Simulation summary

formula; case; theory; remark; initial-state Zn 1s binding-energy shift (relative to its element's mean in the defect-free film) [eV]; initial-state Zn 1s binding-energy shift (relative to the same atom without the defect) [eV]
a-InGaZnO₄ (cooling rate 270 K/ps); "Zn atom (bonded to 4 O; 2.47 Å from the defect) at an O vacancy holding two H (charge +2; as one H on metal and a hydroxyl; the missing O was bonded to 1 In, 1 Ga and 2 Zn; nearest metals Ga at 1.8 Å, In at 2.1 Å, Zn at 2.4 Å, Zn at 2.5 Å and In at 3.5 Å)"; r2SCAN; "not checked against measurements; a learned potential made the glass; without the cell's charged background, about 0.2 eV higher per unit of positive charge; with the core hole its sign may differ"; 0.53; 0.11